fluorinated (-111) surface of monoclinic HfO2 with 18.3 F atoms per nm², reaction Hf* + 4 F* + 4 CH3OH(g) → Hf vacancy + Hf(OCH3)4(g) + 4 HF(g) at a top Hf atom (originally bonded to already come out onto the surface, 6.3 Å from its site, and has 6 F), rebuilt surface, 1.31 nm² simulation cell; r²SCAN+rVV10 (remark: this method missed its lab check on which materials etch; the surface has many rebuilt forms, and lower ones may exist; the surface is metastable, as it has a lower form); total reaction energy per atom removed: 4.73 eV
amorphous indium gallium zinc oxide with an atomic ratio of In:Ga:Zn = 2:1:1, Zn atom (bonded to 3 O; 3.62 Å from the defect) at an O vacancy holding one H (charge +1; as H on metal; the missing O was bonded to 3 In and 1 Zn; nearest metals Zn at 1.9 Å, In at 2.1 Å, In at 2.5 Å, In at 2.6 Å and Zn at 3.5 Å); r²SCAN (remark: such values missed their lab check; a learned potential made the glass); nuclear quadrupole coupling constant C_Q of ⁶⁷Zn: 57.1 MHz; asymmetry η_Q of the quadrupole coupling tensor: 0.38
Ge–Si hydrolysis (cluster: GeH3-SiH3, model for: SiGe, reagent and solvent: water), direct reaction in pure water with 3 more waters included explicitly, no intermediate adduct; ωB97M-V/SMD//B3LYP-D4 (remark: this method missed its lab check; the change with temperature is unreliable; ωB97M-V's barriers for Ge and SiGe are far above those from measured etch rates); Gibbs free energy barrier at 80 °C (largest rise from the reactants or any preceding minimum): 202.9 kJ/mol; base-10 logarithm of the per-bond Eyring rate (s⁻¹) in neat water at 80 °C: -17.1; Gibbs free energy barrier at 160 °C (largest rise from the reactants or any preceding minimum): 213.6 kJ/mol; base-10 logarithm of the per-bond Eyring rate (s⁻¹) in neat water at 160 °C: -12.8
amorphous Si3N4 with surface densities of 4.3 NH2 and 4.3 NH per nm², MoO2Cl2 adsorbed on a full inhibitor layer of benzenethiol (bound by PhSH + NH2* → C6H5S* + NH3; 3.4 per nm²), supercell area 1.16 nm², p_gas = 10 Pa; transition-state theory on HSE06-D3(BJ)//r²SCAN+rVV10 (remark: not checked against measurements; one patch of a glass that a learned potential made; the slab has a lower form; with estimated vibrations); log10 θ_eq of the intact molecule at 400 °C, neglecting reactions: -7.5
gaseous Se(NH2)(OiPr)⁺, doublet, cation of: amido(isopropoxo)selenium; ωB97X-D3(BJ) (remark: the ion is at best metastable); vibrational zero-point energy: 3.388 eV
low-cristobalite SiO2 (101) facet terminated by single silanols at 4.9/nm², N atom (in C7H13HfN2; bonded to 2 H and Hf; accepting an H bond from O) of the adsorbed product of the step O-Hf(C5H5)(NMe2)2* + NH3 → O-Hf(C5H5)(NH2)(NMe2)* + HNMe2 (earlier: HfCp(NMe2)3 binds at O-H and loses NMe2 as HNMe2), surface coverage 0.61 nm⁻²; PBEsol ΔSCF on r²SCAN+rVV10 geometries (remark: not checked against measurements; the product may have lower forms); N 1s CLS relative to N coordinated to 3 H in an isolated NH3 molecule: -1.67 eV
gas-phase reaction TiCl4 + cyclo[CH2SiH2CH2SiH2] → Ti(CH2SiH2CH2SiH2Cl)Cl3, second reactant: a molecular model of a carbosilane ring of two Si; surface modeled: a low-k organosilicate; ωB97X-D3(BJ); net atomic charge of Ti in the product from Hirshfeld population analysis: 0.44 e; partial charge on the reaction-site silicon of the product (Hirshfeld): 0.34 e
monolayer Ga2S3 in the α-In2Se3 structure, ε_xx = ε_yy = +1%, geometry optimized from a polar structure, bottom metal CN = 4, top metal CN = 6; r²SCAN (remark: not checked against measurements); lattice parameter: 3.644 angstrom; height difference h between the uppermost and lowermost atomic planes: 5.86 angstrom; height of the middle anion above the metals' mean: 0.327 Å; 2D polarization P_z (+z upward, normal to the layers): -13.66 pC/m; electrostatic potential difference (top vacuum minus bottom vacuum): -1.543 V; mean in-plane 2D stress (positive if tensile): 1.52 N/m
Ta((CH3)3CN)(HN(CH3)2)(N(CH3)2)2(NH) adsorbed on N-terminated ε-TaN(10-11); optB88-vdW//rev-vdW-DF2 (remark: the same calculation in rev-vdW-DF2 missed its lab check); formation energy w.r.t. Ta(s) + CH4(g) + NH3(g) + H2(g): 2.23 eV
clean (110) facet of W, reaction Mo(C6H6)2 → C12H11Mo* + H* (by C-H scission) at a full inhibitor layer of butanethiol (bound by BuSH → C4H9* + S* + ½ H2; 2.7 per nm²), less one molecule per cell,, supercell area 1.48 nm², p_gas = 10 Pa; transition-state theory on rev-vdW-DF2//r²SCAN+rVV10 (remark: not checked against measurements; a higher saddle may lie on the way; a spectator ligand has slipped on or left its metal; a structure isn't fully relaxed; an unconfirmed saddle; the inhibitors move aside, over an unknown barrier; with estimated vibrations); base-10 logarithm of the reactive sticking coefficient, 250 °C: 0.0
bare Ru(0001), reaction C6H17N2Si* + H2O → SiMe2(NMe2)2 + OH* at a full inhibitor layer of bis(dimethylamino)dimethylsilane (bound by SiMe2(NMe2)2 → SiC6H17N2* + ½ H2; 1.9 per nm²), 1.57 nm² cell, gas at 10 Pa; transition-state theory on rev-vdW-DF2//r²SCAN+rVV10 (remark: r2SCAN+rVV10 missed its lab check on layers' densities and losses; the loss may only thin the layer; the reference surface relaxed to a lower form); log10 of the site-normalised net rate (s⁻¹) at 150 °C, parallel reactions not considered: -4.0; log10 of the site-normalised net rate (s⁻¹) at 250 °C, parallel reactions not considered: -3.0; log10 of the site-normalised net rate (s⁻¹) at 350 °C, parallel reactions not considered: -2.3; log10 of the site-normalised net rate (s⁻¹) at 450 °C, parallel reactions not considered: -1.8
Ca and Ti co-doped wurtzite AlN (16.7% and 16.7% of cation sites, respectively), (0001)-oriented film at -1% biaxial strain, single Al32Ca8Ti8N48 special quasirandom structure; r²SCAN+rVV10; average AIM (Bader) charge of Al: 2.49 e; average AIM (Bader) charge of Ca: 1.43 e; average AIM (Bader) charge of Ti: 2.02 e; average AIM (Bader) charge of N: -2.23 e
monolayer MoS2, with one top S in 16 missing, etch step F2(g) → F (on 1 S) + F (on 3 Mo) (F2 breaking its F-F bond), 1.40 nm² surface cell; r²SCAN+rVV10 (remark: not checked against measurements; no saddle was found); E_a from the start of the path: 0.00 eV
F atom loss from gaseous C5F10O to form (CF3)2CFC(O)CF2, parent molecule: perfluoro(3-methyl-2-butanone); r²SCAN-D4//ωB97X-D3(BJ) (remark: not checked against measurements); dissociation energy at 0 K: 4.55 eV
amorphous In-Zn oxide (In:Zn = 1:3), Zn atom (bonded to 4 O; 2.47 Å from the defect) at interstitial H (charge +1; as a hydroxyl; nearest metals Zn at 2.5 Å, Zn at 2.5 Å, Zn at 2.5 Å, Zn at 2.6 Å and Zn at 2.7 Å); LAK on r²SCAN geometries (remark: such values missed their lab check; a learned potential made the glass); nuclear quadrupole coupling constant C_Q of ⁶⁷Zn: -11.7 MHz
process Ti(NH2)F2(a) → Ti(HF)(NH)F(a) at the N/Ti-terminated TiN(100) surface; RPBE//rev-vdW-DF2 (remark: only an estimate, as no saddle converged); activation energy from the adsorbed reactant: 2.16 eV
amorphous InGaZnO4, O atom (bonded to 2 In and 1 Ga; 3.69 Å from the defect) at an O vacancy holding one H (charge +1; as H on metal; the missing O was bonded to 3 In and 1 Ga; nearest metals In at 1.9 Å, In at 2.1 Å, Ga at 2.4 Å, In at 2.4 Å and Ga at 3.3 Å); r²SCAN (remark: not checked against measurements; a learned potential made the glass; includes a lasting rearrangement of the glass; without the cell's charged background, about 0.2 eV higher per unit of positive charge; with the core hole its sign may differ); initial-state O 1s binding energy relative to the average for oxygen in the defect-free film: -0.62 eV; initial-state O 1s core-level shift (CLS) from the same atom's binding energy in the pristine structure: 0.03 eV
vacant O site with H introduced at the defect near the boundary between Si4O5N2 and (001)-oriented Si, 0.3 Å into the a-Si4O5N2 from interface 1; HSE (remark: one site in one model; its depth differs with its charge); net spin magnetic moment in charge state -1: 0.00 Bohr magnetons; minimum bond length at the H atom (H–Si bond), charge state -1: 1.468 angstrom; IAO charge on the hydrogen atom (q = -1): -0.17 e
oxygen interstitial near the heterointerface of an amorphous HfO2 film on amorphous In3GaZn2O8, 1.8 Å into the amorphous In3GaZn2O8 from interface 1, bonded to 1 Hf + 1 O at charge +2, bonded to 1 Hf + 2 Zn at charge -2; HSE (remark: one site in one model; its depth differs with its charge); net spin magnetic moment in charge state +1: 1 Bohr magnetons; length of the shortest bond formed by the O atom, with O, in the +1 charge state: 1.3 angstrom; IAO charge on the oxygen atom (q = +1): -0.20 e; largest Hirshfeld-projected spin on any one atom, an O atom, charge state +1: 0.52 Bohr magnetons
amorphous In-Ga-Zn oxide (In:Ga:Zn = 5:1:3), Ga atom (with a share of the trapped electrons; neighbours O at 1.84, 1.91 and 1.92 Å; nearest metal In at 2.84 Å; 1.83 Å from the defect) at an O vacancy (charge 0; the missing O was bonded to 2 In, 1 Ga and 1 Zn; nearest metals Ga at 1.8 Å, In at 2.1 Å, In at 2.1 Å, Zn at 2.5 Å and Ga at 3.5 Å); LAK on r²SCAN geometries (remark: such values missed their lab check; a learned potential made the glass); quadrupole interaction constant C_Q of the ⁷¹Ga nucleus: -17.6 MHz; asymmetry η_Q of the quadrupole coupling tensor: 0.59
clean (111) facet of Cu, reaction HfCp(NMe2)3 → C11H22HfN3* + H* (by C-H scission; HfCp(NMe2)3 = (cyclopentadienyl)tris(dimethylamido)hafnium) at a full inhibitor layer of benzotriazole (bound by benzotriazole → C6H4N3* + ½ H2; 4.7 per nm²), less one molecule per cell,, 1.48 nm² supercell; r²SCAN+rVV10 (remark: the inhibitors move aside, over an unknown barrier); net Bader charge of the reacting Cu atom at the TS: 0.08 e; net Bader charge of the reacting C atom at the TS: 0.57 e; net Bader charge of the reacting H atom at the TS: -0.20 e
Rh, Re substitutional (Re_{Rh}); r²SCAN (remark: the same calculation in PBEsol missed its lab check); principal value of the isotropic elastic dipole tensor, P (positive = expansive): 1.4 eV
reaction Co(acac)3* → Co(acac)2* + acac* on Si-terminated CoSi2(111), acac: acetylacetonate; harmonic transition-state theory on rev-vdW-DF2 (remark: this method missed its lab check on barriers; DFT didn't follow the whole path); log10 of the forward rate constant in s⁻¹ at 200 °C: 6.2; log10 of the forward rate constant in s⁻¹ at 300 °C: 7.6; log10 of the forward rate constant in s⁻¹ at 400 °C: 8.6; log10(k_rev/s⁻¹) at 300 °C, per site at unit coverages: -4.3; common logarithm of the reaction probability per molecule striking the surface from the gas at 300 °C: -5.5
wurtzite AlN with 8.33% Sc on the cation sublattice, uniform switching path through layered-hexagonal, (0001) film, ε_biax = +3%, one quasirandom Al44Sc4N48 cell; HSE06 on r²SCAN+rVV10 geometries; calculated VBM–CBM gap (at the transition state): 3.96 eV